DFT results

Ti2Pd/c-BN (110) Schottky contact
functional: DFT-r2SCAN
interfacial energy: 2.40 J m⁻²

YC2/3C-SiC (110) Schottky contact
functional: DFT-r2SCAN
interfacial energy: 1.97 J m⁻²

HfNi2Si2/6H-SiC (0001) Schottky contact
functional: DFT-r2SCAN
interfacial energy: 1.37 J m⁻²

Ni2In3/AlN (10-10) Schottky contact
functional: DFT-r2SCAN
interfacial energy: 2.16 J m⁻²

Ca5Si3 on Si(001), with segregated F
functional: DFT-r2SCAN
interfacial energy: -1.02 J m⁻²

PtTe2/ZnO (0001) Schottky contact
functional: DFT-r2SCAN
interfacial energy: 1.12 J m⁻²

NbRh3/3C-SiC (110) Schottky contact
functional: DFT-r2SCAN
interfacial energy: 1.74 J m⁻²

RhBi on Ge(111)
functional: DFT-r2SCAN
interfacial energy: 0.07 J m⁻²

TaNi2 on AlGaAs2(001)
functional: DFT-r2SCAN
interfacial energy: 1.01 J m⁻²

ScSb/6H-SiC (000-1) Schottky contact
functional: DFT-r2SCAN
interfacial energy: 2.12 J m⁻²

LaRu2/AlGaN2 (10-10) Schottky contact
functional: DFT-r2SCAN
interfacial energy: 0.58 J m⁻²

La3Sn7 on SiGe(001)
functional: DFT-r2SCAN
interfacial energy: 0.11 J m⁻²

Ti2Ga/α-Ga2O3 (0001) Schottky contact
functional: DFT-r2SCAN
interfacial energy: -1.78 J m⁻²

Zr3Ir/GaN (0001) Schottky contact
functional: DFT-r2SCAN
interfacial energy: -0.94 J m⁻²

Cr3Si/4H-SiC (0001) Schottky contact
functional: DFT-r2SCAN
interfacial energy: 2.72 J m⁻²

CuS2/4H-SiC (000-1) Schottky contact
functional: DFT-r2SCAN
interfacial energy: 0.86 J m⁻²

Zr/ZnSe (110) Schottky contact
functional: DFT-r2SCAN
interfacial energy: -0.74 J m⁻²

YZn/diamond (110) Schottky contact
functional: DFT-r2SCAN
interfacial energy: 3.38 J m⁻²

CoSn2/N-terminated diamond (111) Schottky contact
functional: DFT-r2SCAN
interfacial energy: 3.49 J m⁻²

ScSi/BP (001) Schottky contact
functional: DFT-r2SCAN
interfacial energy: 0.68 J m⁻²

Ta/Cd2SeTe (110) Schottky contact
functional: DFT-r2SCAN
interfacial energy: 0.67 J m⁻²

Zr5Te4/AlGaN2 (10-10) Schottky contact
functional: DFT-r2SCAN
interfacial energy: 0.57 J m⁻²

PdSn4/β-Ga2O3 (100) Schottky contact
functional: DFT-r2SCAN
interfacial energy: 1.15 J m⁻²

Sr/ZnSe (001) Schottky contact
functional: DFT-r2SCAN
interfacial energy: -4.46 J m⁻²